Crystal	Symmetry	Functional	Tuned SR EXX fraction [%]	WF spread Ω for the orbital used to tune the hybrid [Å²]
copper mercury aluminum sulfide CuHg2AlS4	I-4	an optimally tuned hybrid (PBE-based)	26.6	0.67